At the DD-r2SCANH level, orthorhombic Hf$_{3}$GeO$_{8}$ (space group Immm, #71) shows a calculated band gap of 4.97 eV.

At the GW (G₀W₀@HSE06) level, Sc5Ga3N8 (space group Pmmm) shows a calculated band gap of 1.92 eV.

According to LDA, orthorhombic ordered Sn$_{0.25}$Si$_{0.75}$ (space group Pmma, #51) (ε_[001] = -2%, uniaxial) has a calculated band gap of 0.00 eV.

At the HSE level, monoclinic BaLa$_{2}$TiO$_{6}$ (space group C2/m, #12) shows a calculated band gap of 4.50 eV.

According to HSE, orthorhombic Zr$_{3}$C (space group Immm, #71) (with the lattice vectors of Ti$_{3}$C) has a calculated band gap of 0.00 eV.

According to BEEF-vdW, cubic TiPtZnIn (space group F-43m, #216) has a calculated band gap of 0.00 eV.

According to r²SCAN, rhombohedral B$_{2}$PSb (space group R3m, #160) ([0001] axis strained by +1.5%, remaining dimensions unchanged) has a calculated band gap of 0.40 eV.

According to PBEsol+DMFT, orthorhombic Hf$_{2}$ZrTiN$_{4}$ (space group Pmmm, #47) has a calculated band gap of 0.00 eV.

At the LDA level, orthorhombic InGa$_{2}$Sb$_{2}$P (space group Cmc2$_{1}$, #36) shows a calculated band gap of 0.00 eV.

At the HSE level, In2AuAlSb2P2 (space group P1) shows a calculated band gap of 1.02 eV.

At the HSE level, orthorhombic BaSrSc$_{4}$S$_{4}$Se$_{4}$ (space group C222, #21) shows a calculated band gap of 3.26 eV.

At the GW (G₀W₀@HSE06) level, triclinic GaPOS$_{3}$ (space group P1, #1) (ε_[001] = -2.4%, uniaxial) shows a calculated band gap of 5.12 eV.